First-principles data

Tm3Pd8Sb4 (Fm-3m) / r2SCAN meta-GGA (remark: −0.60 eV on another face) / adsorption energy of O less that of CO by r2SCAN: 1.058 eV